Calculated properties

We ran DFT-LDA on Ag2GeO3 (silver metagermanate) [Cmc21] (remark: doubtful: it includes the strain energy of another functional's geometry) and found that its ΔEf is -0.99 eV per atom.
When HfVCN [P3m1] is calculated with DFT (PBEsol), the ΔEf is -1.04 eV per atom.
We ran DFT (PBE) on alpha-PbO2-type GeO2 [Pbcn] and found that its ΔEf is -1.56 eV per atom. In the lab, GeO2 (phase not stated) shows a formation enthalpy of -580 kJ/mol (298 K).
When ordered InP0.5As0.5 [Pmn21] is calculated with r2SCAN meta-GGA, the ΔEf is -0.38 eV per atom.
We ran DFT (PBEsol) on PbSi3C2Ge2 [P3m1] and found that its ΔEf is 0.16 eV per atom.
When hexagonal pentatantalum trisilicide [P63/mcm] is calculated with DFT (PBE), the ΔEf is -0.50 eV per atom. When Ta5Si3 (I4/mcm) is measured, the formation enthalpy is -335.4 kJ/mol.
When SnHfSi2O8 [Pmmm] is calculated with DFT (PBE), the ΔEf is -2.35 eV per atom.
When spinel dicadmium stannate is calculated with PBE+D3(BJ) (remark: doubtful: it includes the strain energy of another functional's geometry), the ΔEf is -1.16 eV per atom.
When ordered Mg0.5Zn0.5Se [P3m1] is calculated with r2SCAN meta-GGA, the ΔEf is -1.14 eV per atom.
When Sb2Ga2N3As [Cm] is calculated with PET-OMAD-S (machine-learned potential), the ΔEf is 0.05 eV per atom.
When BaSrZrSnO6 [I-4] is calculated with DFT (PBEsol) (remark: doubtful: it includes the strain energy of another functional's geometry), the ΔEf is -2.85 eV per atom.
When Cs2AuSbCl6 [P4/mmm] is calculated with r2SCAN meta-GGA, the ΔEf is -1.35 eV per atom.
When Ge7C5 [R3] is calculated with DFT-LDA (remark: doubtful: it includes the strain energy of another functional's geometry), the ΔEf is 0.56 eV per atom.
We ran DFT-LDA on Li4Ru3NiO8 [R-3m] (remark: doubtful) and found that its ΔEf is -1.60 eV per atom.
When TiTa intermetallic [Cmmm] is calculated with SevenNet-l3i5 (machine-learned potential), the ΔEf is 0.02 eV per atom.
When Li2SrMgP2O8 [P-3] is calculated with DFT (PBE), the ΔEf is -2.65 eV per atom.
We ran DFT (PBE) on ordered Si0.125Ge0.875 [P3m1] and found that its ΔEf is 0.02 eV per atom.
We ran DFT-LDA on GaBAsSb [R3m] and found that its ΔEf is 0.24 eV per atom.
When Li2NaGa2 intermetallic [I4/mmm] is calculated with RPBE, the ΔEf is -0.06 eV per atom.
We ran rVV10 on ScBAl2N4 [P-42m] (remark: doubtful: it includes the strain energy of another functional's geometry) and found that its ΔEf is -1.12 eV per atom.
We ran DFT (PBEsol) on the palladium nickel silicide PdNiSi4 [R-3m] and found that its ΔEf is -0.35 eV per atom.
We ran PBE+D3(BJ) on WSeTe [R3m] and found that its ΔEf is -0.29 eV per atom.
When AsPF10 [P-1] is calculated with PBE+D3(BJ), the ΔEf is -2.18 eV per atom.
When the yttrium scandium silicide YScSi [I4/mmm] is calculated with DFT (PBE), the ΔEf is -0.67 eV per atom.